Simulation summary

r2SCAN molecular dynamics predicts that the recoil ejection of H from the surface of Si0.5Ge0.5(100)-(2×1), with one H on each dimer atom, then modified (added HF: 3.3 per nm²) (kick along the outward normal to the H atom, which has 1 H-Ge bond to the surface and lies 1.79 Å below the highest atom, 1.22 nm² cell at 0 K, one trajectory after a recoil of 3.356 eV) has a sphere-integrated magnetic moment on the H after 2.25 fs of 0.00 Bohr magnetons, a sphere-integrated magnetic moment on the H after 5.28 fs of 0.00 Bohr magnetons, a sphere-integrated magnetic moment on the H after 9.82 fs of 0.33 Bohr magnetons, a sphere-integrated magnetic moment on the H after 16.24 fs of 0.36 Bohr magnetons and a sphere-integrated magnetic moment on the H after 24.46 fs of 0.38 Bohr magnetons.